DFT results

## S at the Σ9 (221)[1-10] symmetric tilt grain boundary in fcc Cu, one solute atom per 0.77 nm²
DFT (r2SCAN) results
remark: not checked against measurements
E(solute at its most stable site on either fracture surface) − E(solute on a substitutional site in bulk Cu): -2.50 eV